{"formula": "cyclo-CCCHCHCHCH_ads at the Ru(10-11) surface", "xc": "rev-vdW-DF2", "minimum adsorbate–surface C–Ru distance [Å]": 2.08, "longest intra-adsorbate C-C bond length [Å]": 1.47}